Simulation summary

Zr36Au16C18PS (space group Pm)
functional: r²SCAN
calculated density: 9.17 g cm⁻³
decomposition energy ΔEd (compound minus competing phases): 87 meV atom⁻¹
crystal binding energy relative to isolated atoms: 6.41 eV per atom
density of states at the Fermi level: 0.68 per eV per atom

Rh2TlAl (space group P4/mmm)
functional: r²SCAN
calculated density: 11.73 g cm⁻³
decomposition energy ΔEd (compound minus competing phases): 77 meV atom⁻¹
crystal binding energy relative to isolated atoms: 4.65 eV per atom
density of states at the Fermi level: 0.32 per eV per atom

CuBeGaSe3 (space group Cc)
functional: r²SCAN+rVV10
calculated density: 5.25 g cm⁻³
decomposition energy ΔEd (compound minus competing phases): 25 meV atom⁻¹
crystal binding energy relative to isolated atoms: 3.85 eV per atom

K2OsO4 (space group I4/mmm), NSP calculation
functional: r²SCAN
calculated density: 5.54 g cm⁻³
crystal binding energy relative to isolated atoms: 4.52 eV per atom
density of states at the Fermi level: 1.128 per eV per atom